Q: What does HSE06 give for monoclinic Tl2PbRuF8 [P2/m, no. 10]?
A: The theoretical least direct gap is 2.57 eV.